Simulation summary

ordered Sr₀.₅Ca₀.₅La [R3m, No. 160] by r²SCAN → NN La–La separation 3.73 angstrom, NN Ca–Ca separation 3.96 angstrom, NN Sr–Sr separation 3.96 angstrom
Sr2PdPtGa4 [Amm2] by r²SCAN → shortest Pd–Ga bond length 2.58 angstrom, shortest Pt–Ga bond length 2.58 angstrom, shortest Sr–Pd bond length 3.06 angstrom, shortest Sr–Pt bond length 3.08 angstrom
Tl2AgScF6 [Fm-3m] by r²SCAN → shortest Sc–F bond length 2.01 angstrom, shortest Ag–F bond length 2.39 angstrom, shortest Tl–F bond length 3.12 angstrom
PdAg₅Au₄ [P4/mmm, No. 123] by r²SCAN → shortest Pd–Ag bond length 2.81 angstrom, NN Ag–Ag separation 2.89 angstrom, NN Au–Au separation 2.89 angstrom
ZrMnRuRh [F-43m] by r²SCAN → shortest Mn–Ru bond length 2.73 angstrom, shortest Zr–Rh bond length 2.73 angstrom, shortest Zr–Ru bond length 2.73 angstrom
La₄Fe₃In₁₆ [P4/mmm, No. 123] by r²SCAN → shortest Fe–In bond length 2.64 angstrom, NN In–In separation 2.93 angstrom, shortest La–In bond length 3.36 angstrom
YAg₃Ni₄O₁₂ [Im-3, No. 204] by r²SCAN+U → shortest Ni–O bond length 1.94 angstrom, shortest Ag–O bond length 2.01 angstrom, shortest Y–O bond length 2.53 angstrom
CaCd₂P₂ [P-3m1, No. 164] by r²SCAN → shortest Cd–P bond length 2.62 angstrom, shortest Ca–P bond length 3.00 angstrom
CsNa₂Cu₃As₂ [R-3m, No. 166] by r²SCAN → shortest Cu–As bond length 2.36 angstrom, shortest Na–As bond length 3.04 angstrom, shortest Cs–As bond length 3.77 angstrom
DyHoNBr₃ [C2/m, No. 12] by r²SCAN+rVV10 → shortest Ho–N bond length 2.21 angstrom, shortest Dy–N bond length 2.30 angstrom, shortest Ho–Br bond length 2.86 angstrom, shortest Dy–Br bond length 2.93 angstrom
Tl₂ZrBr₅F [I4mm, No. 107] by r²SCAN+rVV10 → shortest Zr–F bond length 1.94 angstrom, shortest Zr–Br bond length 2.62 angstrom, shortest Tl–Br bond length 3.56 angstrom
Y₃Rh₃Zn [Cmcm, No. 63] by r²SCAN → shortest Rh–Zn bond length 2.55 angstrom, NN Rh–Rh separation 2.71 angstrom, shortest Y–Rh bond length 2.82 angstrom
Tl₃La₃HfSe₈ [R-3m, No. 166] by r²SCAN+rVV10 → shortest Hf–Se bond length 2.71 angstrom, shortest La–Se bond length 2.97 angstrom, shortest Tl–Se bond length 3.28 angstrom
MgWB4 [P6/mmm] by r²SCAN → NN B–B separation 1.73 angstrom, shortest W–B bond length 2.42 angstrom, shortest Mg–B bond length 2.49 angstrom
ScRu₃Al₂ [Cmmm, No. 65] by r²SCAN → shortest Ru–Al bond length 2.57 angstrom, shortest Sc–Ru bond length 2.65 angstrom
Nd₅Tc₂O₁₂ [C2/m, No. 12] by r²SCAN → shortest Tc–O bond length 1.95 angstrom, shortest Nd–O bond length 2.36 angstrom
CaAu₅Zn [I-4m2, No. 119] by r²SCAN → shortest Au–Zn bond length 2.64 angstrom, NN Au–Au separation 2.80 angstrom, shortest Ca–Au bond length 3.03 angstrom
Y4ZnTe3 [Cmmm] by r²SCAN+rVV10 → shortest Y–Zn bond length 2.87 angstrom, shortest Y–Te bond length 3.05 angstrom
C₆H₁₀O₃N₂·H₂O [P1, No. 1] by r²SCAN+rVV10 → shortest H–O bond length 0.98 angstrom, shortest H–N bond length 1.02 angstrom, shortest C–H bond length 1.09 angstrom, shortest C–O bond length 1.24 angstrom
HfNbN [P4/nmm, No. 129] by r²SCAN → shortest Hf–N bond length 2.19 angstrom, shortest Nb–N bond length 2.21 angstrom
Hg2PdF4 [Immm] by r²SCAN+rVV10 → shortest Pd–F bond length 1.97 angstrom, shortest Hg–F bond length 2.36 angstrom
Sc₂SiC [C2/c, No. 15] by r²SCAN → shortest Sc–C bond length 2.23 angstrom, NN Si–Si separation 2.43 angstrom
Pd₂AgAu₉ [P4/mmm, No. 123] by r²SCAN → NN Au–Au separation 2.87 angstrom, shortest Pd–Au bond length 2.87 angstrom, shortest Ag–Au bond length 2.90 angstrom
Nb₂WMn [P4/mmm, No. 123] by r²SCAN → shortest Nb–Mn bond length 2.76 angstrom, shortest Nb–W bond length 2.77 angstrom
LaCuSnSeS2 [Cmcm] by r²SCAN → shortest Cu–S bond length 2.31 angstrom, shortest Cu–Se bond length 2.52 angstrom, shortest La–S bond length 2.88 angstrom, shortest Sn–S bond length 2.96 angstrom
Zr₃Ni₆As₅ [Pmmn, No. 59] by r²SCAN → shortest Ni–As bond length 2.27 angstrom, shortest Zr–As bond length 2.78 angstrom
K₄Cu₃O₆ [C2/m, No. 12] by r²SCAN → shortest Cu–O bond length 1.84 angstrom, shortest K–O bond length 2.65 angstrom
ZrFe [Pm-3m, No. 221] by r²SCAN → shortest Zr–Fe bond length 2.76 angstrom
Mg2Pt9Zn [P4/mmm] by r²SCAN → NN Pt–Pt separation 2.75 angstrom, shortest Pt–Zn bond length 2.75 angstrom, shortest Mg–Pt bond length 2.77 angstrom
KBaLaF6 [P-6] by r²SCAN → shortest La–F bond length 2.47 angstrom, shortest K–F bond length 2.55 angstrom, shortest Ba–F bond length 2.64 angstrom
Rb₃K₂CuSb₂ [R-3m, No. 166] by r²SCAN+rVV10 → shortest Cu–Sb bond length 2.48 angstrom, shortest Rb–Cu bond length 3.55 angstrom, shortest K–Sb bond length 3.57 angstrom, shortest Rb–K bond length 3.74 angstrom
Mg₂PtCu₃ [R-3m, No. 166] by r²SCAN → NN Cu–Cu separation 2.43 angstrom, shortest Pt–Cu bond length 2.57 angstrom, shortest Mg–Pt bond length 2.85 angstrom